crystal	symmetry	system	theory	remark	result
chalcopyrite AgAlS2	I-42d	P on S's site	r²SCAN, against HSE06's band edges	-	EC − ED 2.69 eV; dopant acceptor ionization energy EA − EV 1.55 eV; min(ET − EV, EC − ET) for the deepest defect level 1.55 eV
BrLaTe	Pnma, #62	Se(Br)	r²SCAN+rVV10, against HSE06's band edges	-	EC − ED 2.19 eV; dopant acceptor ionization energy EA − EV 0.80 eV; min(ET − EV, EC − ET) for the deepest defect level 0.80 eV
Lu2Ge2O7	C2/m	interstitial Cu	r²SCAN, against HSE06's band edges	-	EC − ED 1.46 eV; min(ET − EV, EC − ET) for the deepest defect level 2.12 eV; acceptor ionization energy ΔEA from the valence band edge 4.29 eV
B9C2N9	R3m, #160	H(i)	r²SCAN, against HSE06's band edges	-	EC − ED 1.63 eV; acceptor ionization energy ΔEA from the valence band edge 3.43 eV; min(ET − EV, EC − ET) for the deepest defect level 1.63 eV; formation energy of H_i⁺ at the VBM 1.27 eV
Cu2SiTe4Zn	I-4, #82	H(i)	r²SCAN, against HSE06's band edges	-	EC − ED 0.86 eV; acceptor ionization energy ΔEA from the valence band edge 0.40 eV; min(ET − EV, EC − ET) for the deepest defect level 0.40 eV; formation energy of H_i⁺ at the VBM 1.43 eV
irarsite (AsIrS)	P2_13, #198	H(i)	r²SCAN+rVV10, against HSE06's band edges	-	EC − ED 0.60 eV; acceptor ionization energy ΔEA from the valence band edge 1.83 eV; min(ET − EV, EC − ET) for the deepest defect level 0.60 eV; formation energy of H_i⁺ at the VBM 0.63 eV
B4O12Si3	I-43d, #220	Cu(i)	r²SCAN, against HSE06's band edges	-	EC − ED 2.38 eV; acceptor ionization energy ΔEA from the valence band edge 6.13 eV; min(ET − EV, EC − ET) for the deepest defect level 2.38 eV
Ba6Cu5Ge4Li5MgS24Si2	P1, #1	P(S)	r²SCAN, against HSE06's band edges	-	EC − ED 2.44 eV; min(ET − EV, EC − ET) for the deepest defect level 1.29 eV; acceptor ionization energy ΔEA from the valence band edge 1.29 eV; classical capture barrier height in the configuration coordinate diagram 0.98 eV
ScSiTe3	R-3	interstitial H	r²SCAN+rVV10, against HSE06's band edges	relaxed again to a volume 8% larger than its try's	EC − ED 0.61 eV; acceptor ionization energy ΔEA from the valence band edge 0.71 eV; min(ET − EV, EC − ET) for the deepest defect level 0.61 eV; formation energy of H_i⁺ at the VBM 0.97 eV
RuAsP3	P1	interstitial H	r²SCAN+rVV10, against HSE06's band edges	-	EC − ED 0.68 eV; acceptor ionization energy ΔEA from the valence band edge 1.09 eV; min(ET − EV, EC − ET) for the deepest defect level 0.68 eV; formation energy of H_i⁺ at the VBM 0.69 eV
Cs2I4Pd	P4/mmm, #123	H(i)	r²SCAN+rVV10, against HSE06's band edges	-	EC − ED 0.82 eV; acceptor ionization energy ΔEA from the valence band edge 1.87 eV; min(ET − EV, EC − ET) for the deepest defect level 0.82 eV; formation energy of H_i⁺ at the VBM 0.61 eV
Al3InSb4	Pmn2_1, #31	H(i)	r²SCAN, against HSE06's band edges	-	EC − ED 0.91 eV; acceptor ionization energy ΔEA from the valence band edge 0.46 eV; min(ET − EV, EC − ET) for the deepest defect level 0.46 eV; formation energy of H_i⁺ at the VBM 1.46 eV
Nd2O3	P-3m1	interstitial F	r²SCAN, against HSE06's band edges	4f levels left out	EC − ED 4.02 eV; acceptor ionization energy ΔEA from the valence band edge 1.24 eV; min(ET − EV, EC − ET) for the deepest defect level 1.24 eV
AgAu2NbTe4	P-42m, #111	H(i)	r²SCAN+rVV10, against HSE06's band edges	-	EC − ED 1.09 eV; acceptor ionization energy ΔEA from the valence band edge 0.37 eV; min(ET − EV, EC − ET) for the deepest defect level 0.37 eV; formation energy of H_i⁺ at the VBM 1.48 eV
AlCuMg2S4	Pmn2_1, #31	Ni(Cu)	r²SCAN, against HSE06's band edges	-	EC − ED 2.26 eV; acceptor ionization energy ΔEA from the valence band edge 3.02 eV; min(ET − EV, EC − ET) for the deepest defect level 1.30 eV; acceptor-related emission peak energy 1.96 eV; classical capture barrier height in the configuration coordinate diagram 3.21 eV
InAlO3	P63mc	interstitial H	r²SCAN, against HSE06's band edges	-	EC − ED 0.17 eV; acceptor ionization energy ΔEA from the valence band edge 3.81 eV; min(ET − EV, EC − ET) for the deepest defect level 0.17 eV; H⁺ interstitial formation energy at the top of the valence band (chemical potential from H2 gas) -1.67 eV